Computed values

Calculations on the reaction SiH2Cl2(g) + H* → SiH2Cl* + HCl(g) (exchange with a surface group; the molecule's Si atom gives one of its own H atoms to the leaving group, and takes the surface's) at a surface Sn atom next to Ge on H-covered Ge(001)-2×1 (2.56 nm² cell) with ωB97M-V//r²SCAN+rVV10 with a CCSD(T) cluster correction (remark: not checked against measurements) yield an activation barrier relative to the adsorbed state of 1.86 eV, a ΔE_TS with reactants at infinite separation as reference of 1.52 eV, a backward barrier from an intermediate of 1.68 eV and an E_a,overall incl. desorption (largest energy increase from any state to a later one) of 1.86 eV. With r²SCAN, we obtain for an O atom (bonded to 1 In, 1 Ga and 1 Zn; 2.96 Å from the defect) at an O vacancy (charge +2; the missing O was bonded to 1 Ga and 2 Zn; nearest metals Zn at 2.4 Å, Zn at 2.5 Å, Ga at 3.0 Å, Zn at 3.1 Å and Ga at 3.3 Å) in amorphous In-Ga-Zn-O (In:Ga:Zn = 1:1:2) (remark: not checked against measurements; a learned potential made the glass; without the cell's charged background, about 0.2 eV higher per unit of positive charge; with the core hole its sign may differ) an initial-state ΔBE(O 1s) vs. the O mean in the defect-free film of -0.02 eV and an initial-state oxygen 1s core-electron binding energy minus that of the same atom without the defect of 0.20 eV. With TASK, we obtain for a Si dangling bond (backed by two Si and one Ge, a centre of the Pb family) with added S near the interface of SiO2 on strained Si0.75Ge0.25(001), lattice-matched in-plane to Si (0.9 Å into the Si0.75Ge0.25 from interface 1) (remark: one site in one model; one charge is only metastable; a lower structure may be missing; the passivant also bonds to other atoms; the defect moves or rebonds away from this site; the same calculation in HSE06 missed its lab check) a defect transition level (+1/0) above E_V of Si0.75Ge0.25 of -0.31 eV. With r²SCAN+rVV10//rev-vdW-DF2, we obtain for the reaction HfCpCl3(g) + 3 SiH2Cl2(g) → HfSi(s) + CpH(g) + 2 SiHCl3(g) + 3 HCl(g) (remark: this method missed its lab check, putting depositions too far uphill) a reaction energy (electronic) of 3.93 eV, a reaction Gibbs energy at 200 °C with all gaseous species at partial pressures of 1 bar of 2.84 eV, a reaction Gibbs energy at 300 °C with all gaseous species at partial pressures of 1 bar of 2.62 eV and a reaction Gibbs energy at 400 °C with all gaseous species at partial pressures of 1 bar of 2.40 eV. With rev-vdW-DF2, we obtain for the reaction Mo(C6H6)2* + O* → Mo(cyclo[CCHCHCHCHCH])(C6H6)* + OH* on Mo(110) precovered with 9.1 O per nm² (1.75 nm² cell) (remark: this method missed its lab check on clean surfaces' barriers; the barrier may be far too high, as the path may not begin at the reactant's lowest pose) an E_a relative to separately adsorbed reactants of 1.56 eV. Calculations on a Hf-on-Ga substitution (HfGa) in AlGa3P4 (space group P-43m) (an ordered alloy) with DD-RSH-CAM (remark: a further charge may be stable; this method missed its lab check) yield a highest thermodynamically stable charge state of 1 e and a lowest stable charge state q of 0.00 e. With r²SCAN ΔSCF on r²SCAN+rVV10 geometries, we obtain for a surface Hf atom (bonded to 4 O and 2 F, and to O of the adsorbate; 1.1 Å below the adsorbate-free surface's top heavy atom) beside intact adsorbed N2O on fluorinated m-HfO2(001) with 7.6 bridging F/nm² (coverage 0.95 per nm²) (remark: its lab check passed, but had no case like this; one of several forms of this termination; the surface is metastable, as it has a lower form; its calibration, in a metal, may not carry over; less sure for a transition metal in a compound) a binding energy E_b of the hafnium 4f7/2 level with respect to the vacuum level of the surface without adsorbates (calibrated to one measured line) of 22.76 eV. Calculations on thermal ALD of Rh on Rh(100) from alternating pulses of (η5-C5H5)Rh(CO)2 and H2O (doses: 10 Pa for 2 s then 100 Pa for 10 s, with 5 s purges) with a mean-field microkinetic model on optB88-vdW//rev-vdW-DF2 (worse than guessing on published processes) (remark: this model missed its lab check; the precursor already loosens a ligand as it lands; the model has no sink for the precursor's carbon, so any that stays limits growth; saturation is unsure, as dense layers rebuild the surface; self-limited growth) yield a net Rh loading per cycle at T = 300 °C of 4.2 atoms/nm² and a net Rh loading per cycle at T = 400 °C of 3.7 atoms/nm². With B2GP-PLYP-D3(BJ)//ωB97X-D3(BJ), we obtain for the gas-phase dissociative electron attachment e⁻ + Nb(O)HEt2 → Nb(O)HEt⁻ (rearranged) + C2H5 (remark: not checked against measurements) a minimum energy thermochemically required for the reaction at 0 K of 1.95 eV. Calculations on an In atom (with a share of the trapped electrons; neighbours O at 2.18, 2.20, 2.28, 2.45 and 2.45 Å; nearest metal Ga at 2.65 Å; 4.14 Å from the defect) at interstitial H (charge -1; as a hydroxyl; nearest metals Ga at 2.4 Å, Zn at 2.6 Å, In at 2.8 Å, Ga at 3.0 Å and Ga at 3.1 Å) in amorphous In-Ga-Zn-O (In:Ga:Zn = 2:3:1) with LAK on r²SCAN geometries (remark: such values missed their lab check, which had only other elements; a learned potential made the glass; metals trap two of the electrons, and in HSE06 such forms are almost never as stable as charge +1; includes a lasting rearrangement of the glass) yield a ¹¹⁵In nuclear quadrupole coupling constant (C_Q) of -362 MHz and an electric field gradient asymmetry parameter of 0.37. With PW6B95-D3(BJ)//ωB97X-D3(BJ), we obtain for the gas-phase formation of SiBr(CH3)3 and CH4 from Si(CH3)4 and HBr by protonolysis an enthalpy of reaction at 298 K of -114.3 kJ mol⁻¹. Calculations on Si on Ga's site next to interstitial N in wurtzite GaN (space group P63mc) (charge +1, Cs symmetry, local vibrational mode: the 11th highest of 11, in a phonon gap) with r²SCAN (remark: its lab check passed, but had no case like this) yield a harmonic wavenumber of 377 cm-1, a ν̃_harm (¹⁴N → ¹⁵N at the defect's N) of 376 cm-1 and a wavenumber ν̃ in the harmonic approximation (Si-30 replacing Si-28 on the defect's Si site) of 375 cm-1. Calculations on the reaction Al(N(CH3)2)3* → Al(N(CH3)2)2* + N(CH3)2* on Al-terminated θ-CuAl2(001) precovered with 6.6 I per nm² (1.83 nm² cell) with harmonic transition-state theory on r²SCAN+rVV10//rev-vdW-DF2 (remark: the same calculation in rev-vdW-DF2 missed its lab check on clean surfaces' barriers; the surface itself rearranges; only an estimate, as no saddle converged; may be too fast, as any rise to the separated fragments isn't counted; further bonds break past the saddle) yield a log10(k_1/s⁻¹), forward step, T = 200 °C of -34.1, a log10(k_1/s⁻¹), forward step, T = 300 °C of -25.8, a log10(k_1/s⁻¹), forward step, T = 400 °C of -19.9 and a log₁₀ of the reaction probability per gas-surface collision at 300 °C, without blocking by the layer of -36.2. With HSE06, we obtain for the Si-Ge pair (SiAl–GeAl) in sapphire (aluminium oxide) (charge +1, spin 1/2, about C1 symmetry, nucleus: O with 3 Al at 1.85 to 2.00 Å and 1 Ge at 1.87 Å, 1.87 Å from the atom with the most spin) (remark: this charge is never the stable one) an isotropic ¹⁷O hyperfine constant A_iso of -98.0 MHz, an A_dip(¹⁷O) (A∥ = A_iso + 2A_dip) of -14.7 MHz, a Voronoi spin population of the atom of 0.084 electrons, a local s-channel spin population (PAW-sphere projection) of 0.011 electrons and a net p-electron spin within the atom's projector augmented-wave sphere of 0.067 electrons. Calculations on Cl hopping between interstitial positions in fluorite calcium fluoride (path: the lowest for long-range travel, charge +1) with r²SCAN (remark: not checked against measurements) yield a migration energy barrier of 1.00 eV, a pressure derivative of the migration barrier, dE_m/dP of -3.7 Å³, a rate of change of the diffusion barrier with equibiaxial tensile strain in the (001) plane, lowest value over orientations of 11 meV/%, a maximum ∂E_m/∂ε_biax over orientations, (001) plane, tensile strain positive of 39 meV/%, a minimum strain derivative of the migration barrier over orientations, uniaxial stress along [110] (tensile strain positive) of -22 meV/% and a max. dE_m/dε over orientations (uniaxial stress ∥ [110], tensile ε > 0) of 43 meV/%. Calculations on a surface Pd atom (bonded to H and 9 Pd, and to Cl of the adsorbate; 0.1 Å above the adsorbate-free surface's top heavy atom) beside reacted HCl (split into Cl (on Pd) and H (on Pd)) on clean Pd(111) (coverage 0.95 per nm²) with r²SCAN on r²SCAN+rVV10 geometries (remark: other products may be lower) yield a ground-state Bader charge of Pd of 0.12 e and a Bader atomic charge q(Pd) in the core-hole final state, hole charge counted of 0.29 e.